{"formula": "PdNiAuIn", "sg": "Pmmm", "xc": "r2SCAN", "longest distance from Au to its first shell of neighbours [Å]": 2.867}
{"formula": "triclinic Zr3CuAu2Ga3Sn3", "sg": "P-1", "case": "under biaxial strain of -3% in the (010) plane", "xc": "r2SCAN", "longest distance from Au to its first shell of neighbours [Å]": 3.140, "strain normal to the (010) plane [%]": 3.805}
{"formula": "orthorhombic rubidium gold iodide (Rb4AuI3)", "sg": "Cmmm", "case": "at 2 gigapascals", "xc": "r2SCAN", "longest distance from Au to its first shell of neighbours [Å]": 3.421, "change in volume [%]": -12.28}
{"formula": "orthorhombic Au-Zn-Al compound Au3Zn2Al", "sg": "Cmmm", "case": "at 7.5 gigapascals", "xc": "r2SCAN", "longest distance from Au to its first shell of neighbours [Å]": 3.190, "change in volume [%]": -4.741}